Compound & Space group & Functional & Remark & ⟨dNN⟩ [Å] & Length of lattice vector a [Å] & Average distance from the Cd site to its 2 nearest neighbors [Å] \\
\hline
CdTeSe2 & C2/m & rev-vdW-DF2 & doubtful & 2.710 & 7.472 & 2.668 \\